- zinc blende indium phosphide [F-43m, No. 216], indium-site silicon paired with phosphorus-site sulfur: HSE06 net spin moment at charge +2 0 μ_B, net spin moment at charge +1 1 μ_B